DFT results

Within MACE-MPA-0 (machine-learned potential), As₂Ba₃O₂Se₆ in P-3m1 is found to have an elastic constant C11 of 19.48 GPa, an elastic constant C12 of 30.90 GPa, an elastic constant C13 of 19.48 GPa, an elastic constant C33 of 74.41 GPa, an elastic constant C44 of 1.14 GPa and a highest zone-centre vibration of the computed cell of 767.6 cm⁻¹. The (001) surface of Rb2HgGeSe4 in I-42m (10.4 Å film) was studied in DFT (r2SCAN), where its work function equals 5.4 eV. LiCuAg2Cl4 in I-42m was studied in PET-OMAD-S (machine-learned potential), where its bulk modulus equals 35 GPa. Within r²SCAN+rVV10, an ultrathin sheet of tantalum nickel sulfide Ta₂NiS₄ in P-3m1 (layer count 2) (remark: doubtful) is found to have a cleavage energy of 0.4 J/m2. Within DFT (PBEsol), a neutral bismuth interstitial in zirconium bismuth antimonide Zr₆BiSb in Pm-3 (32-atom host supercell, chemical potentials taken from the elemental phases) is found to have a formation energy of 2.8 eV. Within hybrid DFT (HSE06), a (110)-oriented surface of strontium palladium telluride SrPdTe in I4₁md (14.1 Å thick film) is found to have a mean distance to the nearest neighbour of 2.834 Å, a distance between the film's outermost nuclei of 13.14 Å and a shortest distance between two atoms of 2.573 Å. Within EAM (force field), the Ag-Cu compound Ag₇Cu₃ in Amm2 is found to have a bulk modulus of 121 GPa. Within BLYP, a (11-20)-oriented surface of rubidium sodium iridium chloride Rb₂NaIrCl₆ in P-3m1 (14.0 Å thick film) (remark: doubtful: it includes the strain energy of another functional's geometry) is found to have a surface energy of 0.1 J/m2. GeSi₅VW₂ in I4mm was studied in DFT (PBEsol), where its lowest optical phonon at the zone centre (negative if imaginary) equals 112.9 cm⁻¹. Within DFT (PBEsol), a CdCs₂GeTe₄(100) slab in I-42m (9.0 Å thick film) is found to have a surface energy of 0.2 J/m2. A (001)-oriented surface of calcium lead oxide CaPbO₃ in Pnma (8.5 Å thick film) was studied in DFT (PBEsol), where its ionization energy equals 6.0 eV. A (100)-oriented surface of calcium zinc phosphide CaZnP in C2/m (9.6 Å thick film) was studied in hybrid DFT (HSE06), where its work function equals 3.2 eV.